LAK on r2SCAN geometries predicts that an In atom (bonded to 5 O; 3.31 Å from the defect) at an O vacancy (charge +2; the missing O was bonded to 1 In, 1 Ga and 1 Zn; nearest metals Zn at 2.0 Å, In at 2.3 Å, Ga at 2.5 Å, Zn at 3.1 Å and In at 3.3 Å) in amorphous InGaZnO4 cooled from the melt at 270 K/ps (remark: such values missed their lab check, which had only other elements; a learned potential made the glass; the sign means little, as η is near 1) has a ¹¹⁵In C_Q of -152 MHz.